DFT results

formula, space group, method, result
monoclinic Ni6Ir2Si, C2/m, DFT (r2SCAN), Drude plasma energy ħΩ_p 3.91 eV; RMS Fermi velocity 2.79 ×10⁵ m/s; bulk resistivity × electron mean free path 11.0 ×10⁻¹⁶ Ω m²; smallest intraband plasma frequency 3.51 eV; maximum plasma energy ħω_p 4.33 eV; product of bulk resistivity and mean free path (ρ_0λ) along the optimal axis 9.66 ×10⁻¹⁶ Ω m²
Ba2Au3InGa4, P-4m2, DFT (r2SCAN), Drude plasma energy ħΩ_p 4.45 eV; RMS Fermi velocity 6.11 ×10⁵ m/s; bulk resistivity × electron mean free path 16.0 ×10⁻¹⁶ Ω m²; smallest intraband plasma frequency 3.34 eV; maximum plasma energy ħω_p 4.91 eV; product of bulk resistivity and mean free path (ρ_0λ) along the optimal axis 12.7 ×10⁻¹⁶ Ω m²
Mg2Ni3Sn2, R3m, DFT (r2SCAN), Drude plasma energy ħΩ_p 5.09 eV; RMS Fermi velocity 5.64 ×10⁵ m/s; bulk resistivity × electron mean free path 11.9 ×10⁻¹⁶ Ω m²; smallest intraband plasma frequency 4.48 eV; maximum plasma energy ħω_p 5.37 eV; product of bulk resistivity and mean free path (ρ_0λ) along the optimal axis 11.2 ×10⁻¹⁶ Ω m²
Pd8Cu2Bi, C2/m, DFT (r2SCAN), Drude plasma energy ħΩ_p 3.68 eV; RMS Fermi velocity 3.65 ×10⁵ m/s; bulk resistivity × electron mean free path 16.0 ×10⁻¹⁶ Ω m²; smallest intraband plasma frequency 3.30 eV; maximum plasma energy ħω_p 3.91 eV; product of bulk resistivity and mean free path (ρ_0λ) along the optimal axis 15.0 ×10⁻¹⁶ Ω m²
cubic V6PtAu, Pm-3, DFT (r2SCAN), Drude plasma energy ħΩ_p 2.50 eV; RMS Fermi velocity 1.99 ×10⁵ m/s; bulk resistivity × electron mean free path 17.3 ×10⁻¹⁶ Ω m²
monoclinic La2ScGa, P2_1/m, DFT (r2SCAN), Drude plasma energy ħΩ_p 1.87 eV; RMS Fermi velocity 2.33 ×10⁵ m/s; bulk resistivity × electron mean free path 36.1 ×10⁻¹⁶ Ω m²; smallest intraband plasma frequency 1.42 eV; maximum plasma energy ħω_p 2.08 eV; product of bulk resistivity and mean free path (ρ_0λ) along the optimal axis 30.1 ×10⁻¹⁶ Ω m²
orthorhombic CaMg14Ga, Amm2, DFT (r2SCAN), Drude plasma energy ħΩ_p 4.68 eV; RMS Fermi velocity 6.68 ×10⁵ m/s; bulk resistivity × electron mean free path 16.0 ×10⁻¹⁶ Ω m²; smallest intraband plasma frequency 4.23 eV; maximum plasma energy ħω_p 4.98 eV; product of bulk resistivity and mean free path (ρ_0λ) along the optimal axis 14.5 ×10⁻¹⁶ Ω m²
tetragonal YRhSbO, P4/nmm, DFT (r2SCAN), Drude plasma energy ħΩ_p 3.17 eV; RMS Fermi velocity 4.18 ×10⁵ m/s; bulk resistivity × electron mean free path 22.5 ×10⁻¹⁶ Ω m²; smallest intraband plasma frequency 0.65 eV; maximum plasma energy ħω_p 3.85 eV; product of bulk resistivity and mean free path (ρ_0λ) along the optimal axis 15.3 ×10⁻¹⁶ Ω m²